Calculations on the etch step (*O)SiF3 + HF(g) + NH3(g) → *OH + NH3(g) + SiF4(g) (HF breaking the last Si-O back bond, with NH3 as the proton's relay; once the site has reacted with 2 HF) on amorphous SiO₂ with a surface F coverage of 4.1 nm⁻² (Si site with initial Si-F bond lengths of 1.56, 1.57 and 1.57 Å and Si-O of 1.60 Å, cleavage of the 1.60 Å bond, 1.45 nm² surface cell) with rev-vdW-DF2//r²SCAN+rVV10 (remark: r2SCAN+rVV10 missed its lab check on barriers; a barrierless path may exist; a higher saddle may lie on the way; one patch of a glass that a learned potential made; one site of one small amorphous model; the saddle covers only a later part of the step; the surface is metastable, as it has a lower form) yield a ΔE_TS vs. isolated reactants of -0.70 eV. With rev-vdW-DF2 on r²SCAN+rVV10 geometries, we obtain for the reaction Si-C + H2S → Si-SH + H-C of one molecule with one Si-C bond in organosilicate glass (SiCOH) with 25% of the bridging O atoms replaced by CH₂ (Si₃₂C₁₆O₄₈H₃₂ supercell) (a single 1.9 Å bond, picked for its low product energy, between the attacked Si (bound to 1 O, 3 C) and the leaving C (bound to 2 H, 2 Si, angles to the bond 108°, 109°, 117°)) (remark: barely checked against measurements; the glass is a bond-switching model; probably about 0.2 eV too low, to judge by coupled cluster on molecules) a transition-state energy relative to the gas-phase molecule and pristine glass of 2.39 eV and an E_a (from the molecule's lowest state next to the bond) of 2.40 eV.